Computed values

According to r²SCAN, the Va$_{\mathrm{Al}}^{×}$ defect (site 3 of 4) in Al$_{7}$GaP$_{8}$ [P$\bar{4}$2m] (64-atom supercell) has a total magnetization of the cell of 3 μ_B and a largest atomic spin magnetic moment of 0.360 μ_B.
According to HSE06, a Cu$_{2}$Hf$_{3}$Rh(110) slab [P4/mmm] (slab thickness = 9.2 Å) has a calculated bandgap energy of 0.0 eV.
According to optPBE-vdW, Fe$_{4}$Mn$_{2}$Ni$_{5}$Pd [P2/m] has a DOS near E$_{F}$ (about ±0.4 eV) of 1.124 states/eV per atom, a DOS spin polarization near E$_{F}$ of 7.30 % and a largest atomic spin magnetic moment of 2.667 μ_B.
At the LDA level, GeSi15 [R3] (remark: doubtful) shows a DOS near E$_{F}$ (about ±0.4 eV) of 0.169 states/eV per atom.
At the LDA level, TiPd2In [P63/mmc] shows a DOS near E$_{F}$ (about ±0.2 eV) of 0.420 states/eV per atom.
According to GGA-PBEsol, a CsCuF$_{3}$(100) slab [I4/mcm] (slab thickness = 6.5 Å) has a surface energy σ of 0.2 J/m2.
According to HSE06, a Ge$_{4}$S$_{4}$SnTe(11$\bar{2}$0) slab [R3m] (slab thickness = 5.8 Å) has an E$_{vac}$ − E$_{CBM}$ of 4.0 eV.
According to PET-OMat-S (machine-learned potential), Fe$_{3}$Ir$_{3}$Ni [Cmcm] (remark: not the ground state) has an incompressibility of 145 GPa.
At the GGA-PBEsol level, an AsGdOZn(100) slab [P4/nmm] (slab thickness = 7.9 Å) shows an average nearest-neighbour interatomic distance of 2.305 Å, a slab thickness between the outermost nuclei of 6.097 Å and a shortest interatomic contact of 2.118 Å.
According to LDA, a Cl$_{2}$K(010) slab [C2/m] (slab thickness = 6.5 Å) has an E$_{vac}$ − E$_{CBM}$ of 3.4 eV.
At the SOGGA level, Ag$_{3}$Al$_{5}$ [P4mm] shows a DOS near E$_{F}$ (about ±0.4 eV) of 0.308 states/eV per atom.
At the GGA-PBEsol level, AlAuLiSc [F$\bar{4}$3m] (remark: without LO-TO splitting) shows a highest-frequency Γ mode without LO–TO splitting of 380 cm⁻¹.